Simulation summary

According to DFT-r2SCAN, RuIrSn6 in P-1 has a density of 9.29 g/cm^3, an energy relative to the most stable decomposition products of 50 meV atom⁻¹ and an electronic DOS g(EF) of 0.31 per eV per atom.
At the DFT-r2SCAN level, Cs2MgAu4 in Pnma shows a density of 7.85 g/cm^3, an energy relative to the most stable decomposition products of 105 meV atom⁻¹, an atomization energy per atom of 2.69 eV per atom and an electronic DOS g(EF) of 0.17 per eV per atom.
At the HSEsol level, Pb2SbBr in R-3m shows a volume per atom of 32.4 Å3/atom.
According to DFT-PBEsol, SrCoN in Pbcm (remark: the magnetic order is undecided) has a magnetic moment of 0.00 Bohr magnetons per atom.
According to DFT-r2SCAN, NaAgSiF6 in P21/c has a density of 3.91 g/cm^3, an energy relative to the most stable decomposition products of 7 meV atom⁻¹ and an atomization energy per atom of 4.44 eV per atom.
At the DFT-r2SCAN level, Ca9Sn3O2 in P-3m1 shows a volume per atom of 24.9 Å3/atom.
At the DFT-r2SCAN level, Ta3Ni2Ga in Fd-3m shows a volume per atom of 14.7 Å3/atom.
According to r2SCAN+rVV10, the NbMn2 (110) surface in I4/mmm has an E_vac − EF of 4.30 eV.
According to DFT-r2SCAN, Ti6IrCu in P21/m (remark: the magnetic order is undecided) has a magnetic moment of 0.00 Bohr magnetons per atom.
At the r2SCAN+rVV10 level, Y2SnSe4 in C2/m shows a G of 27 GPa and a Young's modulus E of 66 GPa.
At the r2SCAN+rVV10 level, SmAlSF4 in Pm shows a density of 4.85 g/cm^3 and an energy relative to the most stable decomposition products of 68 meV atom⁻¹.
At the DFT-r2SCAN level, Ca6NbO8 in Fm-3m shows a density of 3.58 g/cm^3, an energy relative to the most stable decomposition products of 53 meV atom⁻¹ and an atomization energy per atom of 5.92 eV per atom.